Computed values

HSE06 on r2SCAN+rVV10 geometries gives yttrium-doped wurtzite GaN (16.7% of cation sites) (ε = +1% (biaxial), (0001) film, Ga₄₀Y₈N₄₈ SQS supercell, collective wurtzite-to-wurtzite inversion via the layered-hexagonal geometry) (remark: not checked against measurements) a switching barrier of 404.8 meV per formula unit.
HSE06 on r2SCAN+rVV10 geometries predicts that wurtzite Al₀.₇₅Sc₀.₂₅N with substitutional Zn on 18.8% of cations, charge-compensated by N vacancies on 6.25% of the N sublattice (cell relaxed to zero stress, single Al₂₇Sc₁₂Zn₉N₄₅ SQS, all units switched together via the layered hexagonal phase) (remark: not checked against measurements) has a switching barrier of 67.9 meV per formula unit.
HSE06 on r2SCAN+rVV10 geometries predicts that ZrO₂:(In,Ta) in the polar Pca2₁ phase, on 6.25% and 6.25% of cation sites respectively (stress-free, single Zr₂₈In₂Ta₂O₆₄ special quasirandom structure, collective polarization reversal through the Pbcm intermediate with oxygen crossing the cation planes) (remark: not checked against measurements) has a switching barrier of 159.8 meV per formula unit.
HSE06 on r2SCAN+rVV10 geometries predicts that wurtzite Al0.75Sc0.25N with Ga on 16.7% of the cation sites ((0001) film at -2% biaxial strain, one quasi-random Al28Sc12Ga8N48 cell, uniform polarization reversal through the layered hexagonal structure) (remark: not checked against measurements) has a switching barrier of 482.1 meV per formula unit.
r²SCAN gives polar orthorhombic (Pca21) ZrO2 with Sr on 3.12% of the cation sites and compensating vacancies on 1.56% of the O sites ((111) film at -1% biaxial strain, one quasi-random Zr31SrO63 cell, uniform polarization reversal with oxygen crossing the cation planes, through Pbcm) (remark: not checked against measurements) a switching barrier of 134.4 meV per formula unit, an energy of the reversed state relative to the start, with the dopants left in place of -0.4 meV per formula unit and a spontaneous polarization (half the charge switched along c) of 64.6 μC/cm².
HSE06 on r2SCAN+rVV10 geometries gives polar orthorhombic ZrO₂ (space group Pca2_1) with 6.25% of the cations replaced by Al and 3.12% of the anions replaced by F (unstressed, a single quasi-random Zr₃₀Al₂O₆₂F₂ supercell, uniform P reversal in which polar and spacer layers trade places) (remark: not checked against measurements) a switching barrier of 39.6 meV per formula unit.
HSE06 on r2SCAN+rVV10 geometries predicts that the polar Pca2₁ phase of Hf₀.₅Zr₀.₅O₂ with 6.25 cat.% Sc and compensating vacancies on 1.56% of O sites ((001) epitaxial film, biaxial strain of +3%, alloy modelled by one Hf₁₅Zr₁₅Sc₂O₆₃ SQS, spatially uniform switching by oxygen transit through the metal planes, via Pbcm) (remark: not checked against measurements) has a switching barrier of 196.9 meV per formula unit.
HSE06 on r2SCAN+rVV10 geometries gives yttrium-doped wurtzite Al₀.₆₇Sc₀.₃₃N (8.33% of cation sites) (cell relaxed to zero stress, single Al₂₈Sc₁₆Y₄N₄₈ SQS, all units switched together via the layered hexagonal phase) (remark: not checked against measurements) a switching barrier of 87.1 meV per formula unit.